First-principles data

formula	system	method	remark	result
amorphous In-Ga-Zn oxide (In:Ga:Zn = 2:2:1)	O atom (bonded to 3 In; to 4 In without the defect; 3.46 Å from the defect) at interstitial H (charge -1; as a hydroxyl; nearest metals Ga at 2.6 Å, In at 2.6 Å, Ga at 2.6 Å, In at 2.7 Å and Ga at 3.1 Å)	r²SCAN	not checked against measurements; a learned potential made the glass; it may ionize in a larger cell; metals trap two of the electrons, and in HSE06 such forms are almost never as stable as charge +1; without the cell's charged background, about 0.2 eV higher per unit of positive charge; with the core hole its sign may differ	initial-state contribution to the O 1s binding energy shift from the average over O atoms in the defect-free film -0.88 eV; initial-state O 1s core-level binding energy shift relative to the same atom in the defect-free structure -0.83 eV
amorphous mixed oxide of indium, gallium and zinc in the atomic proportions 1:1:2	O atom (bonded to 1 In, 1 Ga and 1 Zn; 2.86 Å from the defect) at interstitial H (charge +1; as a hydroxyl; nearest metals Zn at 2.3 Å, Zn at 2.5 Å, Ga at 2.5 Å, In at 2.9 Å and Ga at 3.0 Å)	r²SCAN	not checked against measurements; a learned potential made the glass; without the cell's charged background, about 0.2 eV higher per unit of positive charge; with the core hole its sign may differ	initial-state contribution to the O 1s binding energy shift from the average over O atoms in the defect-free film -0.30 eV; initial-state O 1s core-level binding energy shift relative to the same atom in the defect-free structure -0.11 eV
amorphous mixed oxide of indium, gallium and zinc in the atomic proportions 2:1:1	O atom (neighbours Ga at 1.83 Å (which has 4 O), Zn at 2.00 Å (4 O), Zn at 2.04 Å (4 O), In at 2.22 Å (5 O)), defect-free, quenched sample 7	r²SCAN	not checked against measurements; a learned potential made the glass	initial-state contribution to the O 1s binding energy shift from the average over O atoms in the defect-free film 0.07 eV
non-crystalline InGaZnO4 formed by cooling at 270 kelvin per picosecond	O atom (bonded to 1 In, 1 Ga and 2 Zn; 1.99 Å from the defect) at an O vacancy (charge +2; the missing O was bonded to 1 In and 2 Ga; nearest metals Ga at 1.6 Å, Ga at 2.1 Å, In at 2.3 Å, In at 3.3 Å and Zn at 3.6 Å)	r²SCAN	not checked against measurements; a learned potential made the glass; includes a lasting rearrangement of the glass; without the cell's charged background, about 0.2 eV higher per unit of positive charge; with the core hole its sign may differ	initial-state contribution to the O 1s binding energy shift from the average over O atoms in the defect-free film 0.55 eV; initial-state O 1s core-level binding energy shift relative to the same atom in the defect-free structure 0.48 eV
amorphous In-Ga-Zn oxide (In:Ga:Zn = 1:3:6)	O atom (bonded to 1 Ga and 3 Zn; 2.99 Å from the defect) at interstitial H (charge -1; as H on metal; nearest metals Zn at 1.7 Å, In at 1.9 Å, Zn at 2.8 Å, Zn at 2.9 Å and Zn at 3.2 Å)	r²SCAN	not checked against measurements; a learned potential made the glass; usually not the lowest form at this charge; without the cell's charged background, about 0.2 eV higher per unit of positive charge; with the core hole its sign may differ	initial-state contribution to the O 1s binding energy shift from the average over O atoms in the defect-free film -0.50 eV; initial-state O 1s core-level binding energy shift relative to the same atom in the defect-free structure -0.30 eV
amorphous In-Ga-Zn oxide (In:Ga:Zn = 1:2:1)	O atom (bonded to 2 In, 1 Ga and 1 Zn; 2.74 Å from the defect) at an O vacancy holding two H (charge 0; as two H on metals; the missing O was bonded to 1 Ga and 3 Zn; nearest metals Zn at 1.7 Å, Zn at 1.9 Å, Zn at 1.9 Å, Ga at 2.4 Å and In at 3.5 Å)	r²SCAN	not checked against measurements; a learned potential made the glass; includes a lasting rearrangement of the glass; with the core hole its sign may differ	initial-state contribution to the O 1s binding energy shift from the average over O atoms in the defect-free film -0.31 eV; initial-state O 1s core-level binding energy shift relative to the same atom in the defect-free structure -0.04 eV
amorphous mixed oxide of indium, gallium and zinc in the atomic proportions 3:1:1	O atom (bonded to 1 In and 2 Ga; 3.53 Å from the defect) at interstitial H (charge -1; as a hydroxyl; nearest metals Zn at 2.3 Å, Zn at 2.5 Å, In at 2.5 Å, In at 2.8 Å and Ga at 3.0 Å)	r²SCAN	not checked against measurements; a learned potential made the glass; metals trap two of the electrons, and in HSE06 such forms are almost never as stable as charge +1; includes a lasting rearrangement of the glass; without the cell's charged background, about 0.2 eV higher per unit of positive charge; with the core hole its sign may differ	initial-state contribution to the O 1s binding energy shift from the average over O atoms in the defect-free film 0.54 eV; initial-state O 1s core-level binding energy shift relative to the same atom in the defect-free structure 0.10 eV
amorphous In-Ga-O with In:Ga = 3:1	O atom (bonded to 2 In and 1 Ga; to 3 In and 1 Ga without the defect; 1.84 Å from the defect) at interstitial H (charge +1; as a hydroxyl; nearest metals In at 2.4 Å, Ga at 2.7 Å, In at 2.7 Å, In at 2.8 Å and In at 2.9 Å)	r²SCAN	not checked against measurements; a learned potential made the glass; without the cell's charged background, about 0.2 eV higher per unit of positive charge; with the core hole its sign may differ	initial-state contribution to the O 1s binding energy shift from the average over O atoms in the defect-free film -0.26 eV; initial-state O 1s core-level binding energy shift relative to the same atom in the defect-free structure 0.17 eV
amorphous In-Ga-Zn oxide (In:Ga:Zn = 5:1:3)	O atom (bonded to 2 In and 2 Zn; 3.00 Å from the defect) at an O vacancy holding one H (charge -1; as H on metal; the missing O was bonded to 1 Ga and 2 Zn; nearest metals Zn at 2.0 Å, Zn at 2.0 Å, Ga at 2.1 Å, In at 2.6 Å and Ga at 3.3 Å)	r²SCAN	not checked against measurements; a learned potential made the glass; metals trap two of the electrons, and in HSE06 such forms are almost never as stable as charge +1; without the cell's charged background, about 0.2 eV higher per unit of positive charge; with the core hole its sign may differ	initial-state contribution to the O 1s binding energy shift from the average over O atoms in the defect-free film -0.09 eV; initial-state O 1s core-level binding energy shift relative to the same atom in the defect-free structure 0.07 eV
non-crystalline In2O3	O atom (bonded to 4 In; 3.46 Å from the defect) at interstitial H (charge +1; as a hydroxyl; nearest metals In at 2.5 Å, In at 2.5 Å, In at 2.7 Å, In at 2.8 Å and In at 2.9 Å)	r²SCAN	not checked against measurements; a learned potential made the glass; without the cell's charged background, about 0.2 eV higher per unit of positive charge; with the core hole its sign may differ	initial-state contribution to the O 1s binding energy shift from the average over O atoms in the defect-free film 0.39 eV; initial-state O 1s core-level binding energy shift relative to the same atom in the defect-free structure 0.06 eV
amorphous In-Zn-O with In:Zn = 1:3	O atom (bonded to 1 In and 3 Zn; to 1 In and 2 Zn without the defect; 3.13 Å from the defect) at an O vacancy holding one H (charge -1; as H on metal; the missing O was bonded to 4 Zn; nearest metals Zn at 1.3 Å, Zn at 1.7 Å, Zn at 1.7 Å, Zn at 2.8 Å and In at 3.3 Å)	r²SCAN	not checked against measurements; a learned potential made the glass; it may ionize in a larger cell; metals trap two of the electrons, and in HSE06 such forms are almost never as stable as charge +1; includes a lasting rearrangement of the glass; without the cell's charged background, about 0.2 eV higher per unit of positive charge; with the core hole its sign may differ	initial-state contribution to the O 1s binding energy shift from the average over O atoms in the defect-free film 0.05 eV; initial-state O 1s core-level binding energy shift relative to the same atom in the defect-free structure 0.31 eV
amorphous In-Zn-O with In:Zn = 1:5	O atom (bonded to 1 In and 3 Zn; 3.90 Å from the defect) at an O vacancy (charge +2; the missing O was bonded to 3 In; nearest metals In at 2.1 Å, In at 2.3 Å, In at 2.9 Å, Zn at 2.9 Å and Zn at 3.1 Å)	r²SCAN	not checked against measurements; a learned potential made the glass; includes a lasting rearrangement of the glass; without the cell's charged background, about 0.2 eV higher per unit of positive charge; with the core hole its sign may differ	initial-state contribution to the O 1s binding energy shift from the average over O atoms in the defect-free film -0.17 eV; initial-state O 1s core-level binding energy shift relative to the same atom in the defect-free structure -0.35 eV
amorphous In-Ga-Zn oxide (In:Ga:Zn = 10:1:1)	O atom (of a hydroxyl; neighbours In at 2.10 Å (which has 6 O), In at 2.20 Å (6 O), In at 2.27 Å (6 O); H at 1.037 Å; 1.04 Å from the defect) at interstitial H (charge +1; as a hydroxyl; nearest metals In at 2.5 Å, In at 2.6 Å, In at 2.8 Å, In at 2.9 Å and In at 2.9 Å)	r²SCAN	not checked against measurements; a learned potential made the glass; the structure isn't a minimum in HSE06; includes a lasting rearrangement of the glass; without the cell's charged background, about 0.2 eV higher per unit of positive charge; with the core hole its sign may differ	initial-state contribution to the O 1s binding energy shift from the average over O atoms in the defect-free film 0.19 eV; initial-state O 1s core-level binding energy shift relative to the same atom in the defect-free structure 0.47 eV
amorphous In-Ga-O with In:Ga = 1:1	O atom (bonded to 3 Ga; 3.94 Å from the defect) at interstitial H (charge -1; as H on metal; nearest metals In at 1.8 Å, Ga at 2.1 Å, In at 2.3 Å, Ga at 3.3 Å and In at 3.4 Å)	r²SCAN	not checked against measurements; a learned potential made the glass; usually not the lowest form at this charge; without the cell's charged background, about 0.2 eV higher per unit of positive charge; with the core hole its sign may differ	initial-state contribution to the O 1s binding energy shift from the average over O atoms in the defect-free film 0.53 eV; initial-state O 1s core-level binding energy shift relative to the same atom in the defect-free structure -0.33 eV
amorphous mixed oxide of indium, gallium and zinc in the atomic proportions 1:1:4	O atom (bonded to 3 In and 1 Zn; 3.50 Å from the defect) at interstitial H (charge -1; as H on metal; nearest metals Zn at 1.7 Å, In at 2.0 Å, Zn at 2.4 Å, Zn at 3.1 Å and Ga at 3.3 Å)	r²SCAN	not checked against measurements; a learned potential made the glass; usually not the lowest form at this charge; without the cell's charged background, about 0.2 eV higher per unit of positive charge; with the core hole its sign may differ	initial-state contribution to the O 1s binding energy shift from the average over O atoms in the defect-free film -0.31 eV; initial-state O 1s core-level binding energy shift relative to the same atom in the defect-free structure -0.01 eV
amorphous mixed oxide of indium, gallium and zinc in the atomic proportions 1:3:2	O atom (bonded to 1 In and 2 Ga; 3.41 Å from the defect) at an O vacancy (charge 0; the missing O was bonded to 2 In, 1 Ga and 1 Zn; nearest metals In at 1.4 Å, Ga at 1.6 Å, In at 2.5 Å, Zn at 2.6 Å and Ga at 3.7 Å)	r²SCAN	not checked against measurements; a learned potential made the glass; with the core hole its sign may differ	initial-state contribution to the O 1s binding energy shift from the average over O atoms in the defect-free film -0.17 eV; initial-state O 1s core-level binding energy shift relative to the same atom in the defect-free structure 0.06 eV
amorphous In-Zn-O with In:Zn = 2:1	O atom (bonded to 4 In; 3.21 Å from the defect) at an O vacancy (charge 0; the missing O was bonded to 3 In; nearest metals In at 1.7 Å, In at 1.8 Å, In at 2.8 Å, In at 3.3 Å and In at 3.7 Å)	r²SCAN	not checked against measurements; a learned potential made the glass; with the core hole its sign may differ	initial-state contribution to the O 1s binding energy shift from the average over O atoms in the defect-free film 0.32 eV; initial-state O 1s core-level binding energy shift relative to the same atom in the defect-free structure 0.04 eV
amorphous In-Zn-O with In:Zn = 1:2	O atom (bonded to 1 In and 2 Zn; to 2 In and 2 Zn without the defect; 3.87 Å from the defect) at interstitial H (charge +1; as a hydroxyl; nearest metals Zn at 2.4 Å, Zn at 2.6 Å, Zn at 2.6 Å, In at 2.7 Å and In at 2.8 Å)	r²SCAN	not checked against measurements; a learned potential made the glass; without the cell's charged background, about 0.2 eV higher per unit of positive charge; with the core hole its sign may differ	initial-state contribution to the O 1s binding energy shift from the average over O atoms in the defect-free film 0.32 eV; initial-state O 1s core-level binding energy shift relative to the same atom in the defect-free structure -0.05 eV
amorphous Ga-Zn-O with Ga:Zn = 1:5	O atom (neighbours Zn at 1.91 Å (which has 4 O), Zn at 1.95 Å (4 O), Zn at 2.00 Å (4 O), Ga at 2.08 Å (5 O)), defect-free, quenched sample 1	r²SCAN	not checked against measurements; a learned potential made the glass	initial-state contribution to the O 1s binding energy shift from the average over O atoms in the defect-free film -0.22 eV
amorphous In-Ga-Zn oxide (In:Ga:Zn = 3:1:2)	O atom (bonded to 1 In, 1 Ga and 1 Zn; to 1 In and 3 Zn without the defect; 3.36 Å from the defect) at interstitial H (charge +1; as a hydroxyl; nearest metals Zn at 2.4 Å, In at 2.5 Å, Ga at 2.6 Å, Ga at 2.9 Å and In at 2.9 Å)	r²SCAN	not checked against measurements; a learned potential made the glass; includes a lasting rearrangement of the glass; without the cell's charged background, about 0.2 eV higher per unit of positive charge; with the core hole its sign may differ	initial-state contribution to the O 1s binding energy shift from the average over O atoms in the defect-free film -0.81 eV; initial-state O 1s core-level binding energy shift relative to the same atom in the defect-free structure -0.07 eV
amorphous Ga-Zn-O with Ga:Zn = 1:2	O atom (bonded to 4 Zn; 3.27 Å from the defect) at an O vacancy (charge 0; the missing O was bonded to 2 Ga and 1 Zn; nearest metals Ga at 1.5 Å, Ga at 1.6 Å, Zn at 2.0 Å, Zn at 2.7 Å and Zn at 3.6 Å)	r²SCAN	not checked against measurements; a learned potential made the glass; with the core hole its sign may differ	initial-state contribution to the O 1s binding energy shift from the average over O atoms in the defect-free film 0.29 eV; initial-state O 1s core-level binding energy shift relative to the same atom in the defect-free structure 0.20 eV
amorphous In-Ga oxide (In:Ga = 1:5)	O atom (bonded to 3 Ga; 3.21 Å from the defect) at interstitial H (charge -1; as a hydroxyl; nearest metals Ga at 2.6 Å, Ga at 2.6 Å, Ga at 2.7 Å, Ga at 2.8 Å and Ga at 2.8 Å)	r²SCAN	not checked against measurements; a learned potential made the glass; metals trap two of the electrons, and in HSE06 such forms are almost never as stable as charge +1; includes a lasting rearrangement of the glass; without the cell's charged background, about 0.2 eV higher per unit of positive charge; with the core hole its sign may differ	initial-state contribution to the O 1s binding energy shift from the average over O atoms in the defect-free film 0.12 eV; initial-state O 1s core-level binding energy shift relative to the same atom in the defect-free structure 0.34 eV
amorphous mixed oxide of indium, gallium and zinc in the atomic proportions 2:3:1	O atom (neighbours Ga at 1.83 Å (which has 4 O), Ga at 1.85 Å (4 O), In at 2.19 Å (6 O)), defect-free, quenched sample 1	r²SCAN	not checked against measurements; a learned potential made the glass	initial-state contribution to the O 1s binding energy shift from the average over O atoms in the defect-free film 0.24 eV
amorphous In-Ga-O with In:Ga = 2:1	O atom (bonded to 3 In and 1 Ga; 3.86 Å from the defect) (the lower in shift of 2 such) at interstitial H (charge -1; as a hydroxyl; nearest metals Ga at 2.3 Å, In at 2.6 Å, Ga at 2.7 Å, In at 3.0 Å and Ga at 3.5 Å)	r²SCAN	not checked against measurements; a learned potential made the glass; it may ionize in a larger cell; metals trap two of the electrons, and in HSE06 such forms are almost never as stable as charge +1; includes a lasting rearrangement of the glass; without the cell's charged background, about 0.2 eV higher per unit of positive charge; with the core hole its sign may differ	initial-state contribution to the O 1s binding energy shift from the average over O atoms in the defect-free film -0.01 eV; initial-state O 1s core-level binding energy shift relative to the same atom in the defect-free structure 0.08 eV
amorphous In-Ga-Zn oxide (In:Ga:Zn = 4:1:1)	O atom (bonded to 3 In and 1 Ga; to 2 In and 1 Ga without the defect; 3.10 Å from the defect) at an O vacancy holding one H (charge +1; as H on metal; the missing O was bonded to 4 In; nearest metals In at 2.0 Å, In at 2.1 Å, In at 2.2 Å, In at 2.8 Å and In at 3.7 Å)	r²SCAN	not checked against measurements; a learned potential made the glass; without the cell's charged background, about 0.2 eV higher per unit of positive charge; with the core hole its sign may differ	initial-state contribution to the O 1s binding energy shift from the average over O atoms in the defect-free film 0.21 eV; initial-state O 1s core-level binding energy shift relative to the same atom in the defect-free structure 0.05 eV
amorphous mixed oxide of indium, gallium and zinc in the atomic proportions 2:1:2	O atom (bonded to 1 In and 3 Zn; 1.67 Å from the defect) at interstitial H (charge +1; as a hydroxyl; nearest metals Zn at 2.5 Å, Zn at 2.5 Å, Zn at 2.5 Å, In at 2.6 Å and In at 2.7 Å)	r²SCAN	not checked against measurements; a learned potential made the glass; the structure isn't a minimum in HSE06; without the cell's charged background, about 0.2 eV higher per unit of positive charge; with the core hole its sign may differ	initial-state contribution to the O 1s binding energy shift from the average over O atoms in the defect-free film 0.42 eV; initial-state O 1s core-level binding energy shift relative to the same atom in the defect-free structure -0.01 eV